At the HSEsol level, Zr₆RuIn₂ [P6̄2m] (remark: without LO-TO splitting) shows a highest-frequency Γ mode without LO–TO splitting of 206 cm-1. According to PET-OMat-S (machine-learned potential), Ta₄CoW₅ [P4/mmm] (remark: without LO-TO splitting) has a highest-frequency Γ mode without LO–TO splitting of 216 cm-1. At the SevenNet-l3i5 (machine-learned potential) level, AgPt₇ [R3̄m] (remark: without LO-TO splitting) shows a highest-frequency Γ mode without LO–TO splitting of 178 cm-1. According to EAM (force field), Ta₃Co₅ [Cmmm] (remark: doubtful: it relaxed to a cell whose proportions differ from the given one's by over 8%; without LO-TO splitting) has a highest-frequency Γ mode without LO–TO splitting of 275 cm-1. According to DFT (r2SCAN), HfTi2Ga4 [Immm] (remark: without LO-TO splitting) has a highest-frequency Γ mode without LO–TO splitting of 288 cm-1. At the DFT (PBEsol) level, Co₄RhNi [P6̄m2] (remark: without LO-TO splitting) shows a highest-frequency Γ mode without LO–TO splitting of 309 cm-1. According to DFT (PBEsol), YSO [Cm] (remark: without LO-TO splitting) has a highest-frequency Γ mode without LO–TO splitting of 647 cm-1. According to MACE-MPA-0 (machine-learned potential), SrPbSSe [R3m] (remark: without LO-TO splitting) has a highest-frequency Γ mode without LO–TO splitting of 190 cm-1.